MACE-MPA-0 (machine-learned potential) predicts that monoclinic Ni2RuCoSi4 (Pm) has a G_Hill of 84.37 GPa and a VRH-averaged elastic modulus E of 216.9 GPa.